Simulation summary

Compound & Symmetry & Method & Result \\
\hline
full-Heusler VMn$_{2}$Si & - & r²SCAN & interband ε2 (0.5 eV) 21; interband ε2 (0.75 eV) 17; interband ε2 (1 eV) 9.1; interband ε2 (1.25 eV) 11; interband ε2 (1.5 eV) 16; interband ε2 (2 eV) 35 \\
AlRhNiY$_{2}$ & Imm2 & r²SCAN & electrons per atom (filled shells, Al 3p) 2.3; band centre from the Fermi level (filled shells, Al 3p) -2.68 eV \\
RuNiTe$_{4}$ & P2$_{1}$/c & r²SCAN & quadrupole coupling size (Ru) 52.1 MHz; highest NQR line (Ru) 15.5 MHz \\
Zn$_{6}$Ba$_{2}$Ge$_{3}$ & P$\bar{6}$2m & r²SCAN & interband ε2 (3 eV) 18; interband ε2 (5 eV) 6.0 \\
Co$_{6}$ScGe$_{4}$Si$_{2}$ & P6/mmm & r²SCAN & mean interband ε2 from 800 to 2500 nm 33 \\
InAuZrHf & P4mm & r²SCAN & electrons per atom (filled shells, Hf 5d) 3.1; band centre from the Fermi level (filled shells, Hf 5d) -2.19 eV; electrons per atom (filled shells, Zr 4d) 3.1; band centre from the Fermi level (filled shells, Zr 4d) -1.81 eV; electrons per atom (filled shells, Au 5d) 9.5; band centre from the Fermi level (filled shells, Au 5d) -5.32 eV \\
C$_{6}$H$_{14}$Cl$_{2}$CuN$_{6}$O$_{4}$ & P2$_{1}$/c & r²SCAN+rVV10 & electron effective mass 33.00 m_e \\
AlMn$_{5}$W$_{2}$B$_{2}$ & P4/mbm & r²SCAN & site moments (W) -0.35 μB; site moments (Al) -0.03 μB; site moments (B) -0.11 μB \\
BaO$_{3}$ & Aea2 & r²SCAN & volume 16.8 Å³/atom \\
SrMgIn2 & Cmcm & r²SCAN & absorption of a small sphere in water (400 to 700 nm) 14 μm²/μm³; absorption of a small sphere in water (700 to 1350 nm) 4.5 μm²/μm³ \\
HfTi5 & Immm & r²SCAN & formation energy 0.00 eV/atom \\
KNiRhBr6 & P312 & r²SCAN+U+rVV10 & electrons per atom (filled shells, Br 4p) 5.4; band centre from the valence band top (filled shells, Br 4p) -2.26 eV \\
Ni5Rh6Ir & Cmmm & r²SCAN & mean Bader charge (Ni) 0.22 e; mean Bader charge (Rh) -0.14 e; mean Bader charge (Ir) -0.22 e \\
La$_{8}$As$_{4}$Se$_{3}$ & C2/m & r²SCAN+rVV10 & mean Bader basin volume (La) 26.3 Å³; mean Bader basin volume (As) 35.2 Å³; mean Bader basin volume (Se) 33.5 Å³ \\
Mo$_{4}$AlTe$_{4}$Se$_{4}$ & F$\bar{4}$3m & r²SCAN & density 6.60 g/cm³ \\
SnIn$_{2}$Ag & P$\bar{3}$m1 & r²SCAN & reflectance (450 nm) 80 %; reflectance (550 nm) 81 %; reflectance (633 nm) 83 %; reflectance (650 nm) 84 % \\